Simulation summary

Sn3As4 (space group P-43m, cubic) by HSE => magnetization M 0.0 μB per atom
Ta4GaC4 (space group I4/m) by GGA-PBEsol => magnetization M 0.0 μB per atom
AuZnSCl (space group Pmc21, orthorhombic) by HSEsol => magnetization M 0.0 μB per atom
CaSO4 (space group I41/amd) by r²SCAN => magnetization M 0.0 μB per atom
Be3PoTe2 (space group Cmc21) by r2SCAN+rVV10 => magnetization M 0.0 μB per atom
InNaTe2 (space group I-42d, tetragonal) by r²SCAN => magnetization M 0.0 μB per atom
RbAgH3 (space group I4/mmm) by r2SCAN+rVV10 => magnetization M 0.0 μB per atom
TiC4 (space group R-3m, rhombohedral) by r²SCAN => magnetization M 0.0 μB per atom
Pt3Mg2O8 (space group P63mc, hexagonal) by r²SCAN => magnetization M 0.0 μB per atom
InY4TlTe8 (space group R-3m, rhombohedral) by vdW-DF3-opt2 => magnetization M 0.0 μB per atom
Li2MgCdBi2 (space group P-4m2) by r2SCAN+rVV10 => magnetization M 0.0 μB per atom
LiNb5C4O2 (space group P-3m1) by r²SCAN => magnetization M 0.0 μB per atom
ScTeS (space group C2/m, monoclinic) by r²SCAN => magnetization M 0.0 μB per atom
Co2Ni5Pd (space group P4/mmm) by r²SCAN => magnetization M 1.0 μB per atom
V2BaLiSi4O12 (space group C2/m, monoclinic) by r2SCAN+U => magnetization M 0.0 μB per atom
HgSe (space group Pnma, orthorhombic) by HSE06+D3 => magnetization M 0.0 μB per atom